When NaRuF₆ in #148 is calculated with SevenNet-l3i5 (machine-learned potential) (remark: doubtful: it relaxed to a cell whose proportions differ from the given one's by over 8%), the elastic constant C44 is 10.95 GPa, the Poisson's ratio (Hill average) is 0.002, the longitudinal speed of sound in a polycrystal is 2.147 km/s, the transverse speed of sound in a polycrystal is 1.517 km/s and the elastic Debye temperature is 190.2 K.